We ran PBE0-D3(BJ)//ωB97X-D3(BJ) on the gas-phase ion-pair formation e⁻ + SiH(NEt2)2 → Si(NEt2)2⁺ + H⁻ + e⁻ (remark: not checked against measurements) and found that its thermochemical threshold at 0 K is 8.32 eV.
When the SiOF⁺ + F + 2e⁻ channel in electron ionization of gaseous SiOF$_{2}$ is calculated with PBE0-D3(BJ)//ωB97X-D3(BJ) (remark: not checked against measurements), the thermochemical threshold at 0 K is 16.19 eV.
When the process OsCl$_{3}$(g) + e⁻ → OsCl$_{2}$(g) + Cl⁺(g) + 2e⁻ is calculated with ωB97M-V//ωB97X-D3(BJ) (remark: not checked against measurements), the thermochemical threshold at 0 K is 15.93 eV.
When ion-pair production in the gas phase (e + CHF$_{2}$CF$_{2}$ → C$_{2}$HF$_{3}$⁺ + F⁻ + e) (parent molecule: 1,1,2,2-tetrafluoroethyl radical) is calculated with B2GP-PLYP-D3(BJ)//ωB97X-D3(BJ) (remark: not checked against measurements), the thermochemical threshold at 0 K is 9.08 eV.
We ran CCSD(T)//ωB97X-D3(BJ) on the gas-phase ion-pair formation e⁻ + nBuSH → nBu⁺ (rearranged) + SH⁻ + e⁻ (parent molecule: 1-butanethiol) (remark: not checked against measurements) and found that its thermochemical threshold at 0 K is 8.01 eV.
When the gas-phase dissociative ionization e⁻ + tBuCl → CH3CClCH3 + CH3⁺ + 2 e⁻ (parent molecule: tert-butyl chloride) is calculated with PBE0-D3(BJ)//ωB97X-D3(BJ), the thermochemical threshold at 0 K is 13.48 eV.
We ran ωB97M-V//ωB97X-D3(BJ) on the gas-phase dissociative electron attachment e⁻ + AlMe2(iPr) → AlMe2 + iPr⁻ (remark: not checked against measurements) and found that its thermochemical threshold at 0 K is 3.44 eV.
When the loss of O⁻ from TeO$_{2}$(OH) on gas-phase electron attachment to leave neutral TeO(OH) is calculated with ωB97M-V//ωB97X-D3(BJ) (remark: not checked against measurements), the thermochemical threshold at 0 K is 1.03 eV.
When the gas-phase dissociative ionization e⁻ + MoO2Cl2(NMe3) → MoO2Cl2⁺ + NMe3 + 2 e⁻ is calculated with ωB97M-V//ωB97X-D3(BJ) (remark: not checked against measurements), the thermochemical threshold at 0 K is 12.56 eV.
When the gas-phase dissociative electron attachment e⁻ + CH2FCF2 → CH2=CF2 + F⁻ (parent molecule: 1,1,2-trifluoroethyl radical) is calculated with PBE0-D3(BJ)//ωB97X-D3(BJ) (remark: not checked against measurements), the thermochemical threshold at 0 K is -1.15 eV.
We ran r2SCAN-D4//ωB97X-D3(BJ) on the Co(NH$_{2}$)⁺ + F + 2e⁻ channel in electron ionization of gaseous CoF(NH$_{2}$) (remark: not checked against measurements; an electronic state is unsure) and found that its thermochemical threshold at 0 K is 12.77 eV.
We ran ωB97M-V//ωB97X-D3(BJ) on the gas-phase dissociative ionization e⁻ + AlH2Me → AlH2 + CH3⁺ + 2 e⁻ (remark: not checked against measurements) and found that its thermochemical threshold at 0 K is 13.33 eV.
We ran r2SCAN-D4//ωB97X-D3(BJ) on the gas-phase dissociative ionization e⁻ + NiCl2(thf) → NiCl(thf) + Cl⁺ + 2 e⁻ (thf: tetrahydrofuran) (remark: not checked against measurements; the double hybrid and the other functionals disagree) and found that its thermochemical threshold at 0 K is 16.63 eV.
We ran PBE0-D3(BJ)//ωB97X-D3(BJ) on the reaction AsOCl(g) + e⁻ → AsO⁻(g) + Cl(g) (remark: not checked against measurements) and found that its thermochemical threshold at 0 K is 2.07 eV.
When the gas-phase dissociative ionization e⁻ + SiH(NEt2)2 → SiH(NEt2) + NEt2⁺ (rearranged) + 2 e⁻ is calculated with ωB97M-V//ωB97X-D3(BJ) (remark: not checked against measurements), the thermochemical threshold at 0 K is 7.14 eV.
We ran CCSD(T)//ωB97X-D3(BJ) on the gas-phase dissociative electron attachment e⁻ + InMe2I → InMeI + CH3⁻ (remark: not checked against measurements) and found that its thermochemical threshold at 0 K is 2.57 eV.
We ran r2SCAN-D4//ωB97X-D3(BJ) on the gas-phase dissociative electron attachment e⁻ + Co(allyl)(CO)2 → Co(allyl)(CO)⁻ + CO (remark: not checked against measurements; the double hybrid and the other functionals disagree) and found that its thermochemical threshold at 0 K is 0.90 eV.
We ran ωB97M-V//ωB97X-D3(BJ) on the gas-phase dissociative electron attachment e⁻ + SnMe3(NEt2) → SnMe3 + NEt2⁻ (remark: not checked against measurements) and found that its thermochemical threshold at 0 K is 2.04 eV.
We ran r2SCAN-D4//ωB97X-D3(BJ) on gas-phase dissociative attachment (e + SiCl(NH$_{2}$)$_{2}$ → NH$_{2}$ + SiCl(NH$_{2}$)⁻) (remark: not checked against measurements) and found that its thermochemical threshold at 0 K is 2.30 eV.
When the gas-phase dissociative electron attachment e⁻ + Ir(hfac)(cod) → Ir(cod)⁻ + hfac (cod: 1,5-cyclooctadiene, hfac: hexafluoroacetylacetonato) is calculated with ωB97M-V//ωB97X-D3(BJ) (remark: not checked against measurements), the thermochemical threshold at 0 K is 5.08 eV.
We ran PBE0-D3(BJ)//ωB97X-D3(BJ) on the gas-phase dissociative ionization e⁻ + SeH(SMe) → SeH⁺ + SMe + 2 e⁻ (remark: not checked against measurements) and found that its thermochemical threshold at 0 K is 12.14 eV.
When the gas-phase dissociative electron attachment e⁻ + AsH2(OiPr) → AsH2 + OiPr⁻ is calculated with ωB97M-V//ωB97X-D3(BJ) (remark: not checked against measurements), the thermochemical threshold at 0 K is 1.10 eV.
We ran ωB97M-V//ωB97X-D3(BJ) on the gas-phase dissociative ionization e⁻ + CaMe2 → CaMe + CH3⁺ + 2 e⁻ (remark: not checked against measurements) and found that its thermochemical threshold at 0 K is 11.99 eV.
When the gas-phase ion-pair formation e⁻ + AlMeCl2 → AlCl2⁻ + CH3⁺ + e⁻ is calculated with CCSD(T)//ωB97X-D3(BJ) (remark: not checked against measurements), the thermochemical threshold at 0 K is 11.04 eV.
We ran ωB97M-V//ωB97X-D3(BJ) on the gas-phase dissociative electron attachment e⁻ + SiEt2Cl → SiEtCl⁻ + C2H5 (remark: not checked against measurements) and found that its thermochemical threshold at 0 K is 1.32 eV.
When the gas-phase dissociative electron attachment e⁻ + nPrNH2 → CH3CH2CH2NH⁻ + H (parent molecule: propylamine) is calculated with ωB97M-V//ωB97X-D3(BJ) (remark: not checked against measurements), the thermochemical threshold at 0 K is 3.60 eV.
We ran CCSD(T)//ωB97X-D3(BJ) on ion-pair production in the gas phase (e + OsS$_{3}$ → OsS$_{2}$⁺ + S⁻ + e) (remark: not checked against measurements; some of this molecule's thresholds have a large triples correction; spin-contaminated) and found that its thermochemical threshold at 0 K is 11.43 eV.
We ran ωB97M-V//ωB97X-D3(BJ) on the gas-phase dissociative electron attachment e⁻ + TaCl5(PH3) → TaCl4(PH3)⁻ + Cl (remark: not checked against measurements) and found that its thermochemical threshold at 0 K is 1.52 eV.
When the gas-phase dissociative electron attachment e⁻ + Hf(NMe2)2 → Hf(NMe2) + NMe2⁻ is calculated with PBE0-D3(BJ)//ωB97X-D3(BJ) (remark: not checked against measurements), the thermochemical threshold at 0 K is 3.42 eV.
When electron ionization of gaseous Ge(SiH$_{3}$)$_{2}$ with neutral loss of Ge(SiH$_{3}$) to leave SiH$_{3}$⁺ and 2 free electrons is calculated with ωB97M-V//ωB97X-D3(BJ) (remark: not checked against measurements), the thermochemical threshold at 0 K is 10.47 eV.
When the gas-phase dissociative ionization e⁻ + GeMeI → GeMe⁺ + I + 2 e⁻ is calculated with ωB97M-V//ωB97X-D3(BJ) (remark: not checked against measurements), the thermochemical threshold at 0 K is 9.69 eV.
When the gas-phase ion-pair formation e⁻ + Co(acac)2 → Co(acac)⁺ + acac⁻ + e⁻ (acac: acetylacetonato) is calculated with ωB97M-V//ωB97X-D3(BJ) (remark: not checked against measurements), the thermochemical threshold at 0 K is 8.42 eV.